DFT results

Compound  System  Theory  Remark  Result
Si(100)-(2×1):H with one H per dimer atom  reaction Mo(CO)6 → Mo(CO)5* + CO, 1.18 nm² cell  r2SCAN+rVV10  this method missed its lab check on barriers  activation barrier (from the adsorbed state) 1.44 eV; transition-state energy (relative to the separated reactants) 1.03 eV
amorphous Al₂O₃ surface with an OH density of 7.2 nm⁻²  reaction [C6H6N]* + Mo(C6H6)2 → [C6H6N]Mo(C6H6)* + C6H6 at a full inhibitor layer of aniline (bound by aniline + OH* → C6H6N* + H2O; 4.5 per nm²), 1.11 nm² cell  optB88-vdW//r2SCAN+rVV10  not checked against measurements; a higher saddle may lie on the way; from a constrained structure, not a true saddle; one patch of a glass that a learned potential made; the slab has a lower form  activation barrier (from the adsorbed state) 5.43 eV
a-WO₃ with 4.1 OH/nm² (W native oxide model)  reaction Hf(NMe2)4 → Hf(NMe2)3* + NMe2* (Hf(NMe2)4 = tetrakis(dimethylamido)hafnium), 1.46 nm² cell  optB88-vdW//r2SCAN+rVV10  r2SCAN+rVV10 missed its lab check on barriers; a lower path may exist; one patch of a glass that a learned potential made  activation barrier (from the adsorbed state) 0.27 eV; transition-state energy (relative to the separated reactants) -1.77 eV
clean Pt(111)  reaction RuCp2 → C10H9Ru* + H* (by C-H scission; RuCp2 = bis(cyclopentadienyl)ruthenium), 1.07 nm² cell  rev-vdW-DF2//r2SCAN+rVV10  r2SCAN+rVV10 missed its lab check on barriers; a higher saddle may lie on the way; crowded by its periodic images; its electronic state is in doubt; the adsorbed molecule has a nearly broken bond  activation barrier (from the adsorbed state) 0.92 eV
bare Co(0001)  reaction Ta(NMe2)5 → C10H29N5Ta* + H* (by C-H scission; Ta(NMe2)5 = pentakis(dimethylamido)tantalum), 0.84 nm² cell  optB88-vdW//r2SCAN+rVV10  r2SCAN+rVV10 missed its lab check on barriers; crowded by its periodic images  activation barrier (from the adsorbed state) 0.46 eV; transition-state energy (relative to the separated reactants) -1.01 eV
a-SiOC (9 at.% C, H-free, Si₄₂C₁₀O₆₄ supercell)  reaction Si-C + NH3 → Si-NH2 + H-C of one molecule with one Si-C bond, mean over 3 typical bonds  rev-vdW-DF2 on r2SCAN+rVV10 geometries  barely checked against measurements; the glass is a bond-switching model; probably about 0.2 eV too low, to judge by coupled cluster on molecules; includes the molecule's move from another atom, where it may react more easily  activation barrier (from the molecule's lowest state beside the bond) 2.62 eV
Al(111) with 0.9 H per nm² on its terrace  etch step *AlH2 + *H → AlH3(g) (the Al is an adatom, and takes H from the terrace), 1.10 nm² cell  rev-vdW-DF2//r2SCAN+rVV10  not checked against measurements; a higher saddle may lie on the way; the saddle may be that of another motion  activation barrier 0.00 eV; reverse barrier (from the adsorbed products) 0.52 eV; overall barrier (largest rise from any state to a later one, desorption included) 1.32 eV
TiN(100) (clean surface)  reaction Ru(EtCp)(dmpd) → C14H19Ru* + H* (by C-H scission, on the surface's metal atoms; Ru(EtCp)(dmpd) = (2,4-dimethylpentadienyl)(ethylcyclopentadienyl)ruthenium), 1.16 nm² cell  r2SCAN+rVV10  this method missed its lab check on barriers; its electronic state is in doubt  activation barrier (from the adsorbed state) 1.66 eV; transition-state energy (relative to the separated reactants) 0.48 eV
amorphous SiO₂ surface with an OH density of 4.1 nm⁻²  reaction SiMe2(nBu)(NMe2) → SiC8H21N(H)* (in which the surface's O-H bond parts, with what it took from the surface in brackets; SiMe2(nBu)(NMe2) = butyl(dimethylamino)dimethylsilane), 1.45 nm² cell  rev-vdW-DF2//r2SCAN+rVV10  r2SCAN+rVV10 missed its lab check on barriers; one patch of a glass that a learned potential made; the saddle may be that of another motion; the slab has a lower form  activation barrier (from the adsorbed state) 0.46 eV; transition-state energy (relative to the separated reactants) -0.71 eV
(0001)-oriented 4H-SiC whose topmost Si atoms each carry one OH  reaction OH* + BuSH → SBu* + H2O (BuSH = butanethiol), 0.98 nm² cell  optB88-vdW//r2SCAN+rVV10  r2SCAN+rVV10 missed its lab check on barriers; a higher saddle may lie on the way; on the hexagonally stacked one of this polytype's two terraces  activation barrier (from the adsorbed state) 3.24 eV; transition-state energy (relative to the separated reactants) 2.60 eV
organosilicate glass (SiCOH) with CH2 as a quarter of its bridges (modelled as Si32C16O48H32)  reaction Si-C + H2 → Si-H + H-C of one molecule with one Si-C bond, at the bond with the lowest transition state found  PBE0-D3(BJ) on r2SCAN+rVV10 geometries  barely checked against measurements; the glass is a bond-switching model; probably about 0.2 eV too low, to judge by coupled cluster on molecules  activation barrier (from the molecule's lowest state beside the bond) 2.60 eV
AlN(0001) with 75% of the surface Al atoms terminated by NH₂ and 25% by NH₃  etch step *Al + *NH2 + HCl(g) + H2O(g) → *Al-Cl + H2O(g) + NH3(g) (HCl turning NH2 into NH3, with H2O as the proton's relay), 1.00 nm² cell  rev-vdW-DF2//r2SCAN+rVV10  not checked against measurements; the polar slab has an unscreened field  activation barrier (from an intermediate) 1.24 eV; transition-state energy (relative to the separated reactants) -0.36 eV; reverse barrier (from the adsorbed products) 1.31 eV